Simulation summary

crystal, space group, method, density of states within about 0.2 eV of the Fermi energy [states/eV per atom]
Au₄Zn₂Al, "I4/mmm, No. 139", LDA, 0.293